Compound  System  Method  Remark  Result
the aqueous cleavage of the Si-O bond of SiH-O at a corner of the cage Si4O6, whose other corners bear H (a cluster model of hydrogen silsesquioxane) by water (helped by H3PO4)  3 further explicit waters, etchant at 1 mol/L, associative path  r2SCAN-D4/SMD//B3LYP-D4  this method missed its lab check  free energy of the pre-reaction complex with respect to the isolated reactants at 25 °C 28.0 kJ/mol; ΔG‡(TS1) vs. separated reactants (Si–O formation, 25 °C) 34.5 kJ/mol; relative free energy ΔG of the adduct IM1 at 25 °C (separated reactants taken as zero) 21.4 kJ/mol; Gibbs energy at 25 °C of the second transition state, where the silicon–oxygen bond forms, referenced to infinitely separated reactants 48.8 kJ/mol; relative Gibbs energy of the adduct INT2 (25 °C, separated reactants as zero) 37.9 kJ/mol; ΔG(separated reactants → Si-O cleavage TS3) at 25 °C 52.6 kJ/mol
the aqueous cleavage of the Si-N bond of Si(NH2)3-N(CH3)SiH3 (a cluster model of SiCN) by acid hydrolysis with H3O⁺  3 further explicit waters, etchant at 1 mol/L, associative path  PBE0-D3(BJ)/SMD//B3LYP-D4  this method missed its lab check  free energy of the pre-reaction complex with respect to the isolated reactants at 25 °C -33.4 kJ/mol; ΔG‡(TS1) vs. separated reactants (Si–O formation, 25 °C) -7.8 kJ/mol; relative free energy ΔG of the adduct IM1 at 25 °C (separated reactants taken as zero) -23.9 kJ/mol; TS2 free energy referenced to the free reactants (H-transfer step, T = 25 °C) -4.3 kJ/mol; relative Gibbs energy of the adduct INT2 (25 °C, separated reactants as zero) -11.2 kJ/mol; Gibbs free energy of TS3 (2 H transfers) relative to the separated reactants at 25 °C -7.0 kJ/mol
HF-induced Zr–O bond scission in Zr(OH)3-OSi(OH)3 (a cluster representing zirconium silicate) in water  plus 3 explicit H2O, etchant conc. 1 M, route beginning with attachment of the incoming group to the metal  ωB97M-V/SMD//B3LYP-D4  this method missed its lab check; includes the metal's uptake of water; the metal may hold too few waters; forms with a further bridge, which can be much lower, were left out  free energy of the pre-reaction complex with respect to the isolated reactants at 25 °C -49.3 kJ/mol; ΔG‡(TS1) vs. separated reactants (Zr–F formation, 25 °C) -13.6 kJ/mol; free-energy difference at 25 °C (first intermediate, with the bond intact and a non-water entering group attached to the metal, minus separated reactants) -83.3 kJ/mol; ΔG(separated reactants → TS2) at 25 °C with 2 H transfers in TS2 -31.6 kJ/mol; ΔG(separated reactants → Int2) at 25 °C, with the bond still intact and a new ligand other than water on the metal -42.8 kJ/mol; ΔG(separated reactants → Zr-O cleavage TS3) at 25 °C -27.1 kJ/mol
aqueous cleavage of the Si-N bond of Si(OSi(OH)3)(OH)2-NHSiH3 (a cluster model of nitride with silica on it) by OH⁻  with 3 extra explicit water molecules and 1 M etchant, via an associative route  ωB97M-V/SMD//B3LYP-D4  this method missed its lab check  free energy of the pre-reaction complex with respect to the isolated reactants at 25 °C -27.7 kJ/mol; free energy of TS1 (Si–O formation with H transfer) relative to the isolated reactants at 25 °C 20.2 kJ/mol; relative free energy ΔG of the adduct IM1 at 25 °C (separated reactants taken as zero) -1.1 kJ/mol; TS2 free energy referenced to the free reactants (H-transfer step, T = 25 °C) 31.6 kJ/mol; relative Gibbs energy of the adduct INT2 (25 °C, separated reactants as zero) -0.6 kJ/mol; Gibbs free energy of the product complex relative to the separated reactants at 25 °C -51.2 kJ/mol
the aqueous cleavage of the Si-N bond of SiH(NH2)2-NHSiH3 (a cluster model of hydrogen-rich nitride or polysilazane) by OH⁻  3 further explicit waters, etchant at 1 mol/L, associative path  ωB97M-V/C-PCM//B3LYP-D4  this method missed its lab check  free energy of the pre-reaction complex with respect to the isolated reactants at 25 °C 33.6 kJ/mol; ΔG‡(TS1) vs. separated reactants (Si–O formation, 25 °C) 53.1 kJ/mol; relative free energy ΔG of the adduct IM1 at 25 °C (separated reactants taken as zero) 19.6 kJ/mol; TS2 free energy referenced to the free reactants (H-transfer step, T = 25 °C) 55.2 kJ/mol; relative Gibbs energy of the adduct INT2 (25 °C, separated reactants as zero) 49.0 kJ/mol; ΔG(separated reactants → Si-N cleavage TS3) at 25 °C 53.0 kJ/mol
aqueous reaction Zn(OH)(H2O)2-OIn(OH)2(H2O) + H3PO4 (Zn-O scission, cluster model of In, Ga, Zn or Sn oxide, e.g. IGZO, ITO)  plus 3 explicit H2O, etchant conc. 1 M, route beginning with attachment of the incoming group to the metal  ωB97M-V/SMD//B3LYP-D4  this method missed its lab check; includes the metal's uptake of water; the metal may hold too few waters; forms with a further bridge, which can be much lower, were left out  free energy of the pre-reaction complex with respect to the isolated reactants at 25 °C -45.0 kJ/mol; ΔG‡(TS1) vs. separated reactants (Zn–O formation, 25 °C) -40.7 kJ/mol; ΔG(INT) relative to isolated reactants (bond unbroken, new metal-bound group other than H₂O, T = 25 °C) -76.0 kJ/mol; free energy of the second transition state (Zn–O bond breaking) relative to the isolated reactants at 25 °C -42.7 kJ/mol; Gibbs free energy of the product complex relative to the separated reactants at 25 °C -57.0 kJ/mol
aqueous etch step in which H3PO4 breaks the Si-O bond of the Hf-silicate cluster Si(OH)3-OHf(OH)3  with 3 extra explicit water molecules and 1 M etchant, via an associative route  ωB97M-V/C-PCM//B3LYP-D4  this method missed its lab check; includes the metal's uptake of water; the metal may hold too few waters; forms with a further bridge, which can be much lower, were left out  free energy of the pre-reaction complex with respect to the isolated reactants at 25 °C -66.6 kJ/mol; free energy of TS1 (Si–O formation with H transfer) relative to the isolated reactants at 25 °C -9.3 kJ/mol; free energy of the adduct intermediate relative to the isolated reactants at 25 °C -33.5 kJ/mol; free energy of the second transition state (Si–O bond breaking) relative to the isolated reactants at 25 °C -12.7 kJ/mol; Gibbs free energy of the product complex relative to the separated reactants at 25 °C -64.9 kJ/mol
Si–C bond cleavage by HF in the low-k organosilicate cluster model SiF3-CH3 in aqueous solution  with 6 extra explicit water molecules and 1 M etchant, via an associative route  PBE0-D3(BJ)/SMD//B3LYP-D4  this method missed its lab check  free energy of the pre-reaction complex with respect to the isolated reactants at 25 °C 32.8 kJ/mol; free energy of TS1 (Si–F formation with H transfer) relative to the isolated reactants at 25 °C 46.9 kJ/mol; relative free energy ΔG of the adduct IM1 at 25 °C (separated reactants taken as zero) 17.4 kJ/mol; Gibbs energy at 25 °C of the second transition state, where the silicon–oxygen bond forms, referenced to infinitely separated reactants 68.1 kJ/mol; relative Gibbs energy of the adduct INT2 (25 °C, separated reactants as zero) 53.8 kJ/mol; Gibbs energy of the third transition state relative to the separated reactants (Si-C breaks and H transfer, 25 °C) 151.5 kJ/mol
acid hydrolysis of the Si–N bond in the silicon nitride cluster model Si(OH)3-NH2 by H3O⁺ in aqueous solution  no further explicit waters, etchant at 1 mol/L, associative path  ωB97M-V/C-PCM//B3LYP-D4  this method missed its lab check; with so few waters the separated reactants lie too high, so the etchant seems too reactive  free energy of the pre-reaction complex with respect to the isolated reactants at 25 °C -91.4 kJ/mol; ΔG‡(TS1) vs. separated reactants (Si–O formation, 25 °C) -89.1 kJ/mol; free energy of the adduct intermediate relative to the isolated reactants at 25 °C -84.6 kJ/mol; ΔG(separated reactants → TS2) for Si–N bond cleavage with transfer of hydrogen at 25 °C -17.3 kJ/mol; Gibbs free energy of the product complex relative to the separated reactants at 25 °C -163.8 kJ/mol
the aqueous oxidation of the Si-Si bond of Si(SiH3)2(OH)-SiH3 (a cluster model of silicon) by HOCl  3 further explicit waters, etchant at 1 mol/L, one-step oxidation  ωB97M-V/SMD//B3LYP-D4  this method missed its lab check  free energy of the pre-reaction complex with respect to the isolated reactants at 25 °C 23.5 kJ/mol; Gibbs energy of the transition state relative to the separated reactants (2 Si-O bonds form, Si-Si breaks, O-Cl breaks and 2 H transfers, 25 °C) 76.1 kJ/mol; Gibbs free energy of the product complex relative to the separated reactants at 25 °C -434.8 kJ/mol
the aqueous oxidation of the Si-Si bond of Si(OSiH3)3-SiH3 (a cluster model of silicon under its native oxide) by peracetic acid  3 further explicit waters, etchant at 1 mol/L, multistep oxidation  ωB97M-V/C-PCM//B3LYP-D4  this method missed its lab check  free energy of the pre-reaction complex with respect to the isolated reactants at 25 °C 36.3 kJ/mol; free energy of the adduct intermediate relative to the isolated reactants at 25 °C 83.7 kJ/mol; G(TS2) − G(separated reactants) at 25 °C (TS2: Si–O formation, Si–Si and O–O cleavage, 2 H transfers) 96.8 kJ/mol; Gibbs free energy of the product complex relative to the separated reactants at 25 °C -514.4 kJ/mol
aqueous cleavage of the Si-O bond of SiH3-OSiH3 (a cluster model of hydrogen silsesquioxane) by water (helped by H3PO4)  direct mechanism with no adduct intermediate, 3 additional explicit waters, etchant concentration 1 mol/L  PBE0-D3(BJ)/SMD//B3LYP-D4  this method missed its lab check  free energy of the pre-reaction complex with respect to the isolated reactants at 25 °C 25.5 kJ/mol; Gibbs free energy of the transition state (Si–O formation, Si–O cleavage and 3 H transfers) relative to the separated reactants at 25 °C 70.1 kJ/mol; Gibbs free energy of the product complex relative to the separated reactants at 25 °C 27.3 kJ/mol